Simulation summary

crystal; method; remark; κAF(600 K) [W/m·K]
glassy Ge0.5Ta0.5Ox; r2SCAN+rVV10; "a learned potential made the glass; this method failed its lab check; its conductivities tend to be low"; 0.709